Relaxed structures from a DFT study of Na on Al's site in Al2SbAs (P-4m2)

They can include metastable forms and reference structures, such as a clean host or a free molecule. Learned potentials proposed many of the starting structures, and made any amorphous part.

A periodic cell (Al23As12NaSb12, charge +2), relaxed in DD-RSH-CAM:
48
Lattice="-4.1789 -8.3578 -5.9181 4.1789 -8.3578 5.9181 -8.3578 4.1789 5.9181" pbc="T T T"
Na -4.153 -6.265 -3.167
As -6.853 -6.274 -2.745
Al -2.079 -12.616 -1.632
Al -6.353 -8.432 -1.622
Al -1.989 -8.419 -1.554
Al -6.386 -4.122 -1.606
Al -2.019 -4.087 -1.534
Sb -4.191 -8.332 -0.11
Sb -4.216 -4.212 -0.084
Sb -0.011 -16.251 -0.016
Sb -8.442 -4.169 0.025
Al -4.187 -10.451 1.458
Al -4.199 -6.286 1.536
Al -0.006 -6.272 1.548
Al -8.143 -2.053 1.535
Al -4.129 -2.095 1.492
Al -8.328 -6.269 1.586
Al -0.01 -10.676 1.651
Al 0.072 -1.857 1.654
As -6.245 -10.446 2.833
As -2.145 -10.471 2.88
As -6.259 -6.31 2.941
As -2.099 -6.28 2.867
As -6.129 -2.096 2.949
As -2.068 -2.085 2.875
As 2.077 -10.431 2.969
As -10.379 -6.275 2.983
As -9.829 -2.069 3.291
Al -2.096 -8.36 4.228
Al -2.075 -4.192 4.22
Al -6.296 -12.457 4.259
Al -6.242 -8.438 4.262
Al 2.057 -8.28 4.293
Al -6.229 -4.209 4.264
Al -6.268 0.019 4.262
Sb -4.144 -4.188 5.849
Sb -0.01 -4.199 5.837
Sb -8.329 -8.801 5.89
Sb -0.039 -8.353 5.859
Sb -4.162 -8.345 5.86
Sb -8.266 -4.326 5.948
Sb -4.23 0.011 5.921
Sb -8.284 0.144 5.961
Al -4.265 -6.258 7.447
Al -0.283 -6.261 7.423
Al -4.184 -2.119 7.449
As -6.283 -2.093 8.782
As -2.264 -6.232 8.884

A periodic cell (Al23As12NaSb12, charge +1, net moment 1 μB), relaxed in DD-RSH-CAM:
48
Lattice="-4.1789 -8.3578 -5.9181 4.1789 -8.3578 5.9181 -8.3578 4.1789 5.9181" pbc="T T T"
Na -3.998 -6.274 -3.327
As -6.616 -6.229 -2.917
Al -2.119 -12.599 -1.635
Al -6.409 -8.284 -1.624
Al -6.422 -4.191 -1.608
Al -2.014 -8.401 -1.498
Al -2.042 -4.083 -1.49
Sb -4.237 -8.309 -0.091
Sb -4.251 -4.179 -0.06
Sb -8.404 -8.35 0.062
Sb -8.43 -4.133 0.072
Al -4.18 -10.43 1.471
Al -4.205 -6.259 1.548
Al -4.123 -2.072 1.523
Al -0.029 -6.255 1.566
Al -8.344 -6.248 1.611
Al -8.157 -2.037 1.598
Al -0.025 -10.697 1.67
Al 0.044 -1.817 1.677
As -2.152 -10.481 2.92
As -6.237 -10.441 2.854
As -2.118 -6.254 2.9
As -2.082 -2.01 2.928
As 2.079 -10.446 2.978
As -6.264 -6.283 2.963
As -10.398 -6.242 3.003
As -6.122 -2.077 2.985
As -9.779 -2.056 3.401
Al -2.107 -8.357 4.248
Al -2.09 -4.144 4.239
Al -6.264 -12.462 4.276
Al -6.243 -8.418 4.27
Al 2.023 -8.298 4.301
Al -6.245 -4.191 4.304
Al -6.252 0.042 4.303
Sb -8.374 -12.091 5.849
Sb -8.351 -8.778 5.853
Sb -4.173 -8.343 5.893
Sb -0.057 -8.33 5.885
Sb -4.153 -4.173 5.883
Sb -0.03 -4.185 5.854
Sb -8.283 -4.329 5.993
Sb -8.287 0.172 5.99
Al -4.238 -6.252 7.478
Al -0.182 -6.24 7.478
Al -4.2 -2.108 7.493
As -6.308 -2.102 8.806
As -2.214 -6.226 8.887

A periodic cell (Al23As12NaSb12), relaxed in DD-RSH-CAM:
48
Lattice="-4.1789 -8.3578 -5.9181 4.1789 -8.3578 5.9181 -8.3578 4.1789 5.9181" pbc="T T T"
Na -3.998 -6.285 -3.655
As -6.563 -6.239 -2.915
Al -2.091 -12.547 -1.603
Al -6.391 -8.291 -1.627
Al -6.408 -4.191 -1.621
Al -2.044 -8.406 -1.527
Al -2.057 -4.082 -1.525
Sb -4.236 -8.32 -0.07
Sb -4.243 -4.172 -0.07
Sb -8.392 -8.36 0.061
Sb -8.42 -4.132 0.053
Al -4.212 -10.431 1.515
Al -4.188 -6.246 1.539
Al -4.119 -2.074 1.526
Al -0.043 -10.59 1.599
Al -0.009 -6.255 1.594
Al -8.349 -6.242 1.603
Al -8.178 -2.043 1.589
Al 0.028 -1.924 1.61
As -2.15 -10.461 2.921
As -6.267 -10.437 2.914
As 2.049 -10.442 2.945
As -6.249 -6.259 2.938
As -2.113 -6.249 2.918
As -2.077 -2.033 2.932
As 2.059 -6.273 2.953
As -10.426 -6.246 2.971
As -6.131 -2.074 2.97
As -9.854 -2.06 3.35
Al -6.286 -12.513 4.29
Al -6.283 -8.362 4.288
Al -2.111 -8.357 4.263
Al 2.061 -8.345 4.316
Al -6.246 -4.178 4.298
Al -2.098 -4.143 4.264
Al -6.249 0.034 4.303
Sb -8.367 -12.372 5.862
Sb -8.353 -8.515 5.877
Sb -4.187 -8.34 5.888
Sb -0.042 -8.333 5.88
Sb -4.167 -4.167 5.904
Sb -0.028 -4.178 5.873
Sb -8.298 -4.236 5.969
Sb -8.301 0.083 5.969
Al -4.24 -6.26 7.488
Al -0.135 -6.251 7.486
Al -4.213 -2.1 7.526
As -2.186 -6.251 8.859

A periodic cell (Al23As12NaSb12, charge -1, net moment 1 μB), relaxed in DD-RSH-CAM:
48
Lattice="-4.1789 -8.3578 -5.9181 4.1789 -8.3578 5.9181 -8.3578 4.1789 5.9181" pbc="T T T"
Na -4.116 -6.251 -3.839
As -6.584 -6.254 -2.894
Al -2.106 -12.519 -1.631
Al -6.364 -8.295 -1.598
Al -6.389 -4.207 -1.601
Al -1.985 -8.306 -1.532
Al -2.002 -4.181 -1.524
Sb -4.19 -8.312 -0.069
Sb -4.205 -4.172 -0.069
Sb -8.382 -8.351 0.065
Sb 0.059 -8.435 0.082
Sb -8.4 -4.117 0.058
Sb 0.049 -4.074 0.09
Al -4.196 -10.42 1.512
Al -4.185 -6.24 1.544
Al -4.12 -2.086 1.547
Al -0.013 -10.589 1.617
Al 0.001 -6.255 1.589
Al -8.355 -6.23 1.609
Al -8.23 -2.049 1.649
Al 0.055 -1.917 1.624
As -2.137 -10.471 2.929
As -6.256 -10.441 2.912
As -2.103 -6.251 2.927
As -6.245 -6.243 2.947
As -2.064 -2.034 2.942
As 2.06 -10.492 2.979
As 2.064 -6.273 2.956
As -10.417 -6.198 3
As -6.144 -2.071 2.97
As -10.076 -2.059 3.163
Al -6.268 -12.519 4.295
Al -6.257 -8.355 4.28
Al -2.111 -8.362 4.273
Al 2.054 -8.37 4.295
Al -6.254 -4.164 4.324
Al -2.089 -4.144 4.278
Al -6.262 0.022 4.337
Sb -8.376 -12.413 5.824
Sb -8.361 -8.45 5.816
Sb -4.177 -8.363 5.903
Sb -0.036 -8.346 5.888
Sb -4.163 -4.17 5.912
Sb -0.019 -4.183 5.885
Al -4.249 -6.271 7.496
Al -0.144 -6.264 7.502
Al -4.207 -2.096 7.526
As -2.192 -6.264 8.869

A periodic cell (Al23As12NaSb12, charge -2), relaxed in DD-RSH-CAM:
48
Lattice="-4.1789 -8.3578 -5.9181 4.1789 -8.3578 5.9181 -8.3578 4.1789 5.9181" pbc="T T T"
Na -4.175 -6.252 -3.962
As -6.589 -6.271 -2.858
Al -2.046 -12.494 -1.627
Al -6.348 -8.331 -1.604
Al -1.987 -8.322 -1.571
Al -6.378 -4.203 -1.607
Al -2.001 -4.198 -1.569
Sb -4.178 -8.344 -0.068
Sb -4.189 -4.181 -0.083
Sb -8.407 -4.134 0.039
Sb -8.372 -8.381 0.062
Sb 0.043 -4.146 0.07
Al -0.013 -10.552 1.52
Al -4.208 -10.443 1.539
Al -4.168 -6.252 1.532
Al -4.115 -2.098 1.543
Al 0.046 -1.98 1.526
Al 0.024 -6.267 1.596
Al -8.356 -6.243 1.602
Al -8.257 -2.067 1.641
As -6.267 -10.455 2.947
As -2.115 -10.474 2.908
As 2.034 -10.503 2.939
As -6.228 -6.253 2.924
As -2.091 -6.268 2.93
As -2.048 -2.067 2.927
As 2.072 -6.288 2.993
As -10.448 -6.211 2.954
As -6.151 -2.087 2.953
As -10.143 -2.077 3.105
Al -6.321 -12.567 4.316
Al -2.105 -8.383 4.277
Al 2.122 -8.421 4.304
Al -6.309 -8.34 4.301
Al -6.256 -4.178 4.313
Al -2.079 -4.161 4.286
Al -6.259 0.002 4.328
Sb -8.374 -12.458 5.87
Sb -8.364 -8.424 5.853
Sb -4.188 -8.376 5.89
Sb -0.005 -8.363 5.868
Sb -4.164 -4.18 5.913
Sb 0.011 -4.194 5.88
Sb -8.304 -4.208 5.985
Al -4.251 -6.291 7.496
Al -0.118 -6.286 7.493
Al -4.21 -2.112 7.551
As -2.176 -6.291 8.846

A periodic cell (Al23As12NaSb12, charge -1, net moment 1 μB), relaxed in DD-RSH-CAM:
48
Lattice="-4.1789 -8.3578 -5.9181 4.1789 -8.3578 5.9181 -8.3578 4.1789 5.9181" pbc="T T T"
Na -4.179 -6.252 -3.937
As -6.592 -6.274 -2.861
Al -2.119 -12.529 -1.651
Al -6.358 -8.322 -1.587
Al -2.007 -8.317 -1.563
Al -6.379 -4.218 -1.594
Al -2.017 -4.203 -1.55
Sb -4.187 -8.33 -0.064
Sb -4.2 -4.187 -0.067
Sb -8.396 -4.125 0.055
Sb 0.042 -4.1 0.066
Al -4.186 -10.438 1.514
Al -4.178 -6.255 1.541
Al -0.019 -10.584 1.599
Al -0.006 -6.274 1.576
Al -8.353 -6.245 1.593
Al -8.255 -2.058 1.65
Al -4.128 -2.104 1.55
Al 0.041 -1.947 1.608
As -6.251 -10.462 2.903
As -2.13 -10.488 2.931
As -6.242 -6.257 2.933
As -2.1 -6.268 2.928
As 2.06 -6.287 2.942
As -2.068 -2.051 2.941
As 2.055 -10.51 2.957
As -10.424 -6.215 2.974
As -6.16 -2.084 2.963
As -10.145 -2.074 3.111
Al -6.254 -12.54 4.284
Al -6.238 -8.369 4.26
Al -2.095 -8.378 4.274
Al 2.044 -8.39 4.273
Al -6.246 -4.179 4.312
Al -2.082 -4.162 4.277
Al -6.261 0.01 4.324
Sb -8.356 -8.419 5.773
Sb -4.168 -8.379 5.893
Sb -0.025 -8.364 5.894
Sb -4.157 -4.189 5.907
Sb -0.017 -4.202 5.89
Sb -8.309 -4.261 5.964
Sb -4.211 -0.016 5.98
Al -4.246 -6.29 7.485
Al -0.128 -6.283 7.505
Al -4.205 -2.117 7.522
As -2.188 -6.279 8.854
Sb -4.2 -4.106 11.708

A periodic cell (Al23As12NaSb12, charge +2), relaxed in DD-RSH-CAM:
48
Lattice="-4.1789 -8.3578 -5.9181 4.1789 -8.3578 5.9181 -8.3578 4.1789 5.9181" pbc="T T T"
Na -4.092 -6.183 -3.239
As -6.782 -6.221 -2.757
Al -2.104 -12.609 -1.65
Al -6.402 -8.346 -1.616
Al -6.378 -4.108 -1.6
Al -2.032 -8.398 -1.53
Al -2.019 -4.096 -1.546
Sb -4.235 -8.315 -0.077
Sb -4.21 -4.177 -0.059
Sb -8.432 -4.153 0.054
Al -4.187 -10.442 1.473
Al -4.125 -2.063 1.512
Al -8.343 -6.25 1.619
Al -4.214 -6.26 1.55
Al -0.022 -6.265 1.551
Al -8.161 -2.039 1.588
Al -0.005 -10.698 1.655
Al 0.051 -1.806 1.665
As -2.137 -10.454 2.894
As -6.242 -10.446 2.85
As -2.113 -6.25 2.878
As -2.083 -2.026 2.905
As -6.268 -6.299 2.962
As -10.397 -6.247 2.993
As -6.119 -2.102 2.973
As -9.8 -2.073 3.367
Al -2.102 -8.339 4.235
Al -2.095 -4.153 4.224
Al -6.264 0.027 4.244
Al -6.274 -12.461 4.267
Al -6.243 -8.431 4.273
Al 2.054 -8.29 4.292
Al -6.258 -4.207 4.293
Sb -0.024 -4.17 5.826
Sb -8.371 -12.046 5.876
Sb -8.354 -8.803 5.858
Sb -4.163 -8.355 5.877
Sb -0.042 -8.337 5.859
Sb -4.157 -4.179 5.866
Sb -8.294 -4.332 5.979
Sb -4.271 0.01 5.979
Sb -8.257 0.168 5.988
Al -4.226 -6.262 7.449
Al -0.194 -6.234 7.415
Al -4.197 -2.124 7.483
As -6.304 -2.106 8.788
As -6.25 -6.255 8.882
As -2.2 -6.223 8.878

A periodic cell (Al23As12NaSb12, charge +2), relaxed in DD-RSH-CAM:
48
Lattice="-4.1789 -8.3578 -5.9181 4.1789 -8.3578 5.9181 -8.3578 4.1789 5.9181" pbc="T T T"
Na -4.132 -6.205 -3.185
As -6.847 -6.241 -2.728
Al -2.093 -12.61 -1.639
Al -6.363 -8.398 -1.598
Al -6.379 -4.09 -1.586
Al -2.006 -8.415 -1.534
Al -2.019 -4.073 -1.519
Sb -4.201 -8.313 -0.09
Sb -4.215 -4.186 -0.064
Sb -0.014 -16.226 -0.021
Sb -8.44 -4.155 0.038
Al -4.182 -10.438 1.467
Al -0.021 -6.259 1.549
Al -4.127 -2.068 1.51
Al -8.335 -6.256 1.599
Al -4.208 -6.265 1.553
Al -8.137 -2.043 1.555
Al -0.004 -10.668 1.654
Al 0.059 -1.833 1.658
As -6.24 -10.437 2.841
As -2.137 -10.45 2.89
As -2.107 -6.258 2.883
As -2.071 -2.052 2.895
As 2.087 -10.427 2.97
As -10.391 -6.26 2.986
As -6.269 -6.298 2.959
As -6.125 -2.086 2.967
As -9.813 -2.062 3.329
Al -2.095 -8.34 4.244
Al -2.081 -4.167 4.234
Al -6.29 -12.446 4.268
Al -6.243 -8.431 4.274
Al 2.054 -8.274 4.292
Al -6.237 -4.199 4.288
Al -6.267 0.033 4.277
Sb -0.011 -4.178 5.838
Sb -8.341 -8.801 5.882
Sb -4.165 -8.343 5.872
Sb -0.034 -8.336 5.865
Sb -4.148 -4.18 5.862
Sb -4.239 0.019 5.942
Sb -8.279 -4.318 5.961
Sb -8.283 0.163 5.973
Al -0.264 -6.239 7.421
Al -4.247 -6.255 7.452
Al -4.185 -2.111 7.459
As -6.294 -2.089 8.778
As -2.246 -6.22 8.891

A periodic cell (Al23As12NaSb12, charge +1, net moment 1 μB), relaxed in DD-RSH-CAM:
48
Lattice="-4.1789 -8.3578 -5.9181 4.1789 -8.3578 5.9181 -8.3578 4.1789 5.9181" pbc="T T T"
Na -4.131 -6.248 -3.479
As -6.799 -6.255 -2.75
Al -2.066 -12.55 -1.584
Al -6.339 -8.411 -1.616
Al -6.359 -4.1 -1.616
Al -2.016 -8.407 -1.55
Al -2.026 -4.088 -1.545
Sb -4.197 -8.321 -0.079
Sb -4.207 -4.193 -0.077
Sb -0.007 -16.523 0.026
Sb 0.014 -12.687 0.02
Sb -8.42 -4.162 0.013
Al -4.222 -10.429 1.513
Al -4.193 -6.26 1.548
Al -8.157 -2.055 1.549
Al -4.121 -2.08 1.505
Al -0.016 -10.548 1.611
Al -8.334 -6.251 1.594
Al 0.013 -6.252 1.598
Al 0.063 -1.953 1.616
As -6.275 -10.426 2.909
As -2.146 -10.425 2.893
As -6.254 -6.272 2.945
As -2.102 -6.255 2.9
As -6.128 -2.083 2.949
As -2.067 -2.086 2.896
As 2.07 -10.423 2.962
As -10.397 -6.262 2.98
As -9.872 -2.068 3.281
Al -6.317 -12.487 4.295
Al -6.283 -8.372 4.308
Al -2.11 -8.34 4.26
Al 2.097 -8.318 4.326
Al -6.235 -4.179 4.282
Al -2.095 -4.17 4.259
Al -6.261 0.019 4.277
Sb -4.178 -8.338 5.883
Sb -0.03 -8.343 5.863
Sb -4.163 -4.164 5.885
Sb -0.022 -4.165 5.865
Sb -4.219 0.017 5.933
Sb -8.28 -4.219 5.951
Sb -8.29 0.076 5.958
Al -0.243 -6.25 7.428
Al -4.255 -6.251 7.468
Al -4.194 -2.096 7.493
As -2.23 -6.239 8.883
As -6.268 -2.073 8.863
